Q: What does r2SCAN+D4 give for the calcium magnesium selenide CaMg2Se3 in Immm, No. 71?
A: The formation energy from the elements is -1.7 eV atom⁻¹.